{"formula": "a-InGaZnO4 (low density, 4.75 g/cc)", "case": "H atom (neighbours Ga at 1.64 Å (which has 3 O), Zn at 1.75 Å (3 O); nearest O at 2.87 and 2.92 Å) at an O vacancy holding one H (charge 0; as H on metal; the missing O was bonded to 1 In, 1 Ga and 1 Zn; nearest metals Zn at 1.7 Å, Ga at 1.9 Å, In at 2.8 Å, Ga at 3.2 Å and Zn at 3.7 Å)", "xc": "r2SCAN meta-GGA", "remark": "not checked against measurements; a learned potential made the glass; it may ionize in a larger cell; this form is never the stable one in HSE06", "¹H Fermi contact hyperfine coupling [MHz]": 22.2, "¹H HFCC (smallest-magnitude principal component) [MHz]": 17.9, "¹H hyperfine interaction along the principal axis of second-strongest coupling [MHz]": 19.3, "largest-magnitude principal value of the ¹H hyperfine tensor [MHz]": 29.4}